At the GGA-PBEsol level, the band of the O-H stretch of hydrogen-bonded OH bonded to Si (the higher in wavenumber of 2 such; one mode per cell) at the reacting site after the step Hf-O-H* + ZnEt2 → Hf-O-ZnEt* + C2H6 (earlier: HfCl4 binds at O-H and loses Cl as HCl, then H2O replaces the grafted group's Cl with OH, releasing HCl (three times)) on hydroxylated α-cristobalite SiO₂(101) (single silanols, 4.9 OH/nm²) (computational cell 1.6 nm² in area) (remark: not checked against measurements; another conformer than in r2SCAN+rVV10; the product may have lower forms; rough, from few k-points) shows an absolute IR intensity A per cell (E ∥ surface, both directions summed) of 1600 km/mol.